DFT results

Crystal, Symmetry, Functional, CBM effective mass [m₀]
Ca4GeTe5, I4/mmm, GGA-PBEsol, 0.16
Y2ZnGeN4, I-4, GGA-PBEsol, 0.41